compound, space group, system, method, remark, result
"vacancy-compensated Tm-doped Pca2₁ Hf₀.₅Zr₀.₅O₂, Tm on 6.25% of cation sites and vacancies on 1.56% of O sites", -, "0 GPa, Hf₁₅Zr₁₅Tm₂O₆₃ quasirandom supercell, single configuration, single domain, 1-axis on the long axis, 3-axis on the polarization vector as defined from cubic fluorite", r2SCAN+rVV10, not checked against measurements, stress-form piezoelectric constant (e33) -1.39 C m⁻²; stress-form piezoelectric constant (e31) -1.26 C m⁻²; stress-form piezoelectric constant (e32) -1.55 C m⁻²; stress-form piezoelectric constant (e15) -0.18 C m⁻²; stress-form piezoelectric constant (e24) 0.66 C m⁻²
aminated m-HfO₂(001) with 3.8 bridging NH₂/nm² and 3.8 bridging OH/nm², -, "surface Hf atom (bonded to 5 O and N, and to O of the adsorbate; 1.2 Å below the adsorbate-free surface's top heavy atom) beside reacted H2O (split into OH (on Hf) and H (on N)), adsorbate coverage of 0.95 per nm²", PBEsol ΔSCF on r2SCAN+rVV10 geometries, "its lab check passed, but had no case like this; the surface is metastable, as it has a lower form; its calibration, in a metal, may not carry over; other products may be lower; less sure for a transition metal in a compound", "Hf 4f7/2 core ionization energy (relative to the vacuum level of the surface with no adsorbate, calibrated using one experimental peak) 20.38 eV"
4H-carborundum, "P6₃mc, hexagonal", "nearest-neighbor S_C–N_C pair, 4H polytype, charge +1, on the C site with 4 Si at 1.88 to 1.90 Å and the C site with 4 Si at 1.89 Å, atom: N with 4 Si at 1.82 to 2.06 Å, part of the defect", HSE06 ΔSCF on r2SCAN geometries, such values missed their lab check, N 1s XPS chemical shift vs. N on the C site (q = +1) -0.90 eV
[TeO(C₃H₃O₄)₂(OH)₃]⁻ anion in water, -, "octahedral, singlet, ligand bound by 2 carboxyl O, protonated at carboxyl O ×2; ligand, in any protonation state: malonate", ωB97M-V/SMD//B3LYP-D4 with 12 explicit outer waters, -, total intrinsic atomic orbital (IAO) charge on the outer waters -0.20 e
a-InGaO (In:Ga = 3:1), -, "In atom (bonded to 6 O; 3.59 Å from the defect) at an O vacancy (charge +2; the missing O was bonded to 2 In and 2 Ga; nearest metals Ga at 2.0 Å, Ga at 2.1 Å, In at 2.6 Å, In at 2.7 Å and In at 3.6 Å)", r²SCAN, "not checked against measurements; a learned potential made the glass; without the cell's charged background, about 0.2 eV higher per unit of positive charge; with the core hole its sign may differ", "In 1s binding energy shift in the initial-state approximation, relative to the In mean in the pristine film -0.54 eV; initial-state In 1s core-level shift (CLS) from the same atom's binding energy in the pristine structure 0.16 eV"
α-gallia, "R3̄c, rhombohedral", Re_Ga defect, DD-RSH-CAM, -, emission bandwidth at 300 K for electron capture by a center of charge +2 0.76 eV
adsorbate-free Cu (111) facet, -, "surface Cu atom (bonded to 9 Cu, and to Si of the adsorbate; level with the adsorbate-free surface's top heavy atom; Cu-Cu 2.49 to 2.59 Å, Cu-adsorbate Si 2.27 Å; one of 2 alike) beside intact adsorbed SiF2, adsorbate coverage of 1.14 per nm²", PBEsol ΔSCF on r2SCAN+rVV10 geometries, "its lab check passed, but had no case like this", "Cu 2p3/2 binding energy (referenced to the Fermi level, calibrated to one measured line) 933.19 eV; ΔBE(Cu 2p3/2) vs. the substrate peak 0.38 eV"
rock-salt magnesium monoxide, -, "Mn_Mg defect, total spin moment of 4 μB in the +1 charge state and 5 μB in the 0 charge state", HISS, "from an extrapolated curve; such barriers missed their lab check, and real ones can be far lower", "height of the crossing point above the initial-state minimum in the configuration coordinate diagram, hole capture at q = 0 0.30 eV"
wurtzite zinc monoxide, "P6₃mc, hexagonal", "nearest-neighbor Na_Zn–Cu_Zn pair, charge 0, spin 1, about Cs symmetry, nucleus: O with 1 Cu at 1.89 Å and 3 Zn at 2.02 to 2.04 Å, 1.89 Å from the atom with the most spin, mean of 2 alike", PBEsol on HSE06 geometries, -, ¹⁷O isotropic hyperfine coupling constant -15.7 MHz; anisotropic ¹⁷O hyperfine coupling constant b (A∥ = a + 2b) -13.0 MHz; electric quadrupole interaction constant eQV_zz/h of O-17 -2.84 MHz; ∫(ρ↑ − ρ↓) dV over the atom's Voronoi cell 0.194 electrons
Rh, Fm-3m, "Ti-C pair (Ti on Rh's site and interstitial C), 108-site supercell", RPBE on rescaled r2SCAN geometries, not checked against measurements, binding energy of the lowest-energy configuration found (positive = attractive) 0.092 eV
amorphous In-Ga oxide (In:Ga = 1:2), -, "O atom (bonded to 3 Ga; 3.01 Å from the defect) at interstitial H (charge +1; as a hydroxyl; nearest metals Ga at 2.5 Å, Ga at 2.7 Å, Ga at 2.7 Å, In at 2.7 Å and Ga at 3.3 Å)", LAK on r2SCAN geometries, such values missed their lab check; a learned potential made the glass, ¹⁷O quadrupole coupling constant (C_Q) 4.15 MHz
hexagonal Ti₂AlN, "P6₃/mmc, hexagonal", "vacancy-assisted vanadium migration, substituting for Al, as a complex with a vacant Al site", optB86b-vdW on r2SCAN geometries, not checked against measurements, solute–vacancy binding energy (positive = attractive) -0.01 eV
H-terminated Si(111) (apart from the reaction site), -, "band of the antisymmetric deformation of SiH3 bonded to Si (4 modes per cell) at the reacting site after the step Si2H6(g) → SiH3* + SiH3* (at two neighbouring top atoms (bare Si and bare Si)), lateral cell size 1.2 nm²", r2SCAN+rVV10, the product may have lower forms, intensity-weighted band center in the harmonic approximation 933 1/cm; harmonic frequency ω of the deuterated analog (D for H) 669 1/cm
zinc-blende cadmium(II) telluride, "F4̄3m, cubic", "nearest-neighbor V_Cd–Na_Cd pair, charge -1, atom: Te with 1 Te at 2.79 Å, 2 Cd at 2.91 Å and 1 Na at 3.08 Å, 2.4 Å from the defect", r²SCAN, -, QTAIM atomic charge of Te in the ground state -0.39 e; change in Te Bader charge relative to the perfect crystal 0.22 e
surface reaction SiHF₃_ads → SiHF₂_ads + F_ads on single-crystal Pt(111), -, -, optB88-vdW//rev-vdW-DF2, not checked against measurements, energy of reaction with all species adsorbed separately 1.14 eV
stepped Ni(100) surface with a single Mg adatom at a close-packed step, -, -, RPBE, -, relative energy of the lower-edge step site (terrace = 0) -0.451 eV
"structurally rearranged, initially clean (001) face of monoclinic ZrO₂ that has adsorbed 5.6 HCl molecules per square nanometer", -, lateral cell area of 1.07 nm², r2SCAN+rVV10, "a rebuilt layer, which a real surface needn't reach; from a provisional projection", "ICOHP(H-O), mean for added H bonded to 1 O -9.06 eV; mean hydrogen–oxygen bond order (ICOBI) for added hydrogen bound to 1 O 0.74"
cubic RuTi, "Pm3̄m, cubic", "vacancy-assisted Ni migration, substituting for Ti, as a complex with a vacant Ti site", r²SCAN, this method missed its lab check; an upper bound, Q at fixed vacancy concentration 2.84 eV
Al–ligand bond scission in adsorbed Al(CH₃CH(CH₂)CH₃)3F yielding surface-bound Al(CH₃CH(CH₂)CH₃)2F and CH₃CH(CH₂)CH₃ fragments on Al/Ru-terminated RuAl(110), -, -, harmonic transition-state theory on RPBE//rev-vdW-DF2, -, "log10 of the forward rate constant in s⁻¹ at 200 °C 9.8; log10 of the forward rate constant in s⁻¹ at 300 °C 10.5; log10 of the forward rate constant in s⁻¹ at 400 °C 11.0; log10 of the reverse rate coefficient in s⁻¹ per surface site at 300 °C, for unit coverages of the reacting species 0.8"
individual Sn atom on the (101̄0) surface of Ru, -, -, transition-state theory on r2SCAN+rVV10 with PBEsol's prefactor, this method missed its lab check on barriers; the slab's magnetism may be an artefact, "rate constant k_hop(25 °C) per path, second easiest direction 2.2e-08 s⁻¹; rate constant k_hop(100 °C) per path, second easiest direction 0.00023 s⁻¹; rate constant k_hop(250 °C) per path, second easiest direction 8.4 s⁻¹; rate constant k_hop(400 °C) per path, second easiest direction 2800 s⁻¹"
a-InZnO (In:Zn = 2:1), -, "O atom (bonded to 3 In and 1 Zn; 3.76 Å from the defect) at an O vacancy (charge +2; the missing O was bonded to 3 In and 1 Zn; nearest metals Zn at 2.0 Å, In at 2.4 Å, In at 2.5 Å, In at 2.6 Å and In at 3.3 Å)", r²SCAN, "not checked against measurements; a learned potential made the glass; without the cell's charged background, about 0.2 eV higher per unit of positive charge; with the core hole its sign may differ", "O 1s binding energy shift in the initial-state approximation, relative to the O mean in the pristine film 0.66 eV; initial-state O 1s core-level shift (CLS) from the same atom's binding energy in the pristine structure 0.23 eV"
Ge at the coincidence-site interface formed by Ru(0001) and 3C-SiC(111) with Si termination, -, "interfacial solute density of one atom per 0.76 nm², 4:3 surface cells in coincidence at 30°, SiC side strained by 1.4% and 1.4%", r²SCAN, "this method missed its lab check; an idealized interface, with no sites tried inside the SiC", "effect of solute on work of separation, per solute atom, Rice-Wang (positive = cohesion-enhancing, negative = embrittling), Ru-side fracture surface carrying the solute -1.00 eV; segregation-induced change in ideal work of fracture per unit area, solute ending up on the Ru fracture surface -0.21 J m-2"
sinoite (disilicon dinitride oxide), -, "nearest-neighbor N_O–C_N pair, energetically preferred configuration in each charge state", DD-r2SCAN, not checked against measurements, "(+/0) CTL above the VBM 1.69 eV; pressure dependence of the (+1/0) level above E_V, d(E_T − E_V)/dP 19 meV/GPa; pressure derivative of the (+1/0) level depth below the conduction-band minimum 44 meV/GPa"
clean Al(111) surface after addition of 4.8 Br/nm², -, "recoil ejection of Br from the surface, T = 0 K, cell area A = 0.83 nm², outward recoil ⊥ surface, outermost Br bound to 1 surface Al", PBEsol on r2SCAN geometries, the same calculation in r2SCAN missed its lab check on differences between elements' cohesive energies, energy cost of removing a neutral bromine atom with all atomic positions fixed 4.01 eV